HfZrTi₂VN₅ (space group Imm2) by r2SCAN meta-GGA (remark: doubtful: it includes the strain energy of another functional's geometry) => excess enthalpy over a mechanical mixture of Imm2 Zr₂Ti₂VN₅ and Imm2 Hf₂Ti₂VN₅ -1.184 meV atom⁻¹